Simulation summary

At the r2SCAN level, Co5Pt6Si in P-3m1, trigonal shows a shear elastic modulus of 91 GPa and an E-modulus of 241 GPa. According to PBEsol, Ba2BiO6Y in R-3, rhombohedral has a calculated min. direct gap of 2.22 eV. According to r2SCAN, a (101)-oriented surface of Co2GeSe in Pmn21, orthorhombic has an adsorption energy of the undissociated H2 molecule with the r²SCAN meta-GGA of -0.13 eV. According to r2SCAN, Sc3Mn18Sn19 in Cm has a formation energy of -0.07 eV atom⁻¹. At the r2SCAN+rVV10 level, BaSrGaSbO6 in F-43m shows a shear elastic modulus of 103 GPa and an E-modulus of 257 GPa. According to HSEsol, Al2O6W in P42/mnm, tetragonal has a cell volume per atom of 9.4 Å3/atom. According to r2SCAN+rVV10, ordered As2Se1.5S1.5 in Cm, monoclinic has a cell volume per atom of 23.3 Å3/atom. At the r2SCAN+U level, Ni8Cr2O11 in P-3 shows a bulk modulus B_0 of 208 GPa. According to r2SCAN, InMg11S16Zn4 in I4/mmm, tetragonal has a shear elastic modulus of 53 GPa and an E-modulus of 131 GPa. At the r2SCAN level, a (10-13)-oriented surface of α-Ti shows a work function Φ of 3.51 eV. Measurements on Ti (P63/mmc) find a work function of 4.33 eV (approximate). According to the study of adsorption in BEEF-vdW (on RPBE's structures), a (112)-oriented surface of Al2SiTi in P42/mmc, tetragonal has a BEEF-vdW ensemble uncertainty in the H adsorption energy of 0.07 eV, a BEEF-vdW ensemble uncertainty in the N adsorption energy of 0.40 eV and a BEEF-vdW ensemble uncertainty in the adsorption energy difference between H and N of 0.37 eV. At the r2SCAN level, ordered Ge0.125Si0.875 in Pmma, orthorhombic shows a cell volume per atom of 20.5 Å3/atom. At the r2SCAN level, I3KP2Sr4 in P-3m1, trigonal shows a shear elastic modulus of 17 GPa and an E-modulus of 42 GPa. According to r2SCAN, BiMg5Pd5Rh in Pmma, orthorhombic has a formation energy of -0.58 eV atom⁻¹. At the optB86b-vdW level, BaBiFSe2 in P4/nmm, tetragonal shows a cell volume per atom of 27.0 Å3/atom. At the r2SCAN level, Be3(PO4)2 in R3 shows a bulk modulus B_0 of 116 GPa. According to r2SCAN, Al2Pd5Y in I4/mmm, tetragonal has a formation energy of -0.96 eV atom⁻¹. At the r2SCAN+rVV10 level, Ga5NaS8 in P-4, tetragonal shows a formation energy of -0.85 eV atom⁻¹. According to r2SCAN, K12BiNb3O16 in R3m has a shear elastic modulus of 28 GPa and an E-modulus of 70 GPa. At the r2SCAN level, Na4S20W5 in P1, triclinic shows a formation energy of -0.73 eV atom⁻¹. At the HSEsol level, Cs24Sb2Sn7Te23 in P1, triclinic shows a net spin moment of 0.00 μ_B/atom. According to r2SCAN+rVV10, Ga3GeNaTe4Zn in P213, cubic has a shear elastic modulus of 24 GPa and an E-modulus of 61 GPa. According to RPBE, a (001)-oriented surface of CoPt2 in C2/m, monoclinic (remark: on the second side of (001), next to Pt) has a RPBE energy barrier for dissociative chemisorption of H2(g) of 0.36 eV, a H2 dissociation TS energy (RPBE) of 0.36 eV and a DFT-RPBE energy of side-by-side H2 dissociation products of -0.05 eV. At the r2SCAN level, B6FeNi12Re2Rh8 in Fm-3m, cubic shows a largest local moment of 3.38 μB, a saturation magnetic polarisation J_s of 0.32 T, a magnitude of the spin polarisation of the Fermi-level density of states of 67 % and an energy by which FM order is favored over the best competing order of 19 meV per magnetic atom.